compound; system; theory; remark; log10 of the uptake selectivity for W(110) over TiO2 (ratio of rates) at 150 °C; log10 of the uptake selectivity for W(110) over TiO2 (ratio of rates) at 250 °C; log10 of the uptake selectivity for W(110) over TiO2 (ratio of rates) at 350 °C
bare W(110) versus amorphous TiO2 with 4.1 OH per nm²; initial uptake of TiCl4 with no inhibitor, precursor at 10 Pa; transition-state theory on optB88-vdW//r2SCAN+rVV10 (no better than guessing on published processes); "r2SCAN+rVV10 missed its lab check on sticking probabilities; first steps on ideal surfaces, not a film's selectivity; one patch of a glass that a learned potential made; this approach missed its lab check on selectivity; uptake on TiO2 may be too high; uptake on W(110) may be too high"; 0.0; 0.0; 0.0